Computed values

Within PBEsol, the (110) facet of ScNi2Ga (#225) (film thickness 10.5 Å) is found to have an E_vac − E_F of 3.91 eV. Within DD-RSH-CAM, neutral interstitial Sr in ordered CsSrAs0.5Sb0.5 (#99) (cell size N_atoms = 24) (remark: doubtful) is found to have a calculated widest band gap in the vicinity of the Fermi level of 1.096 eV.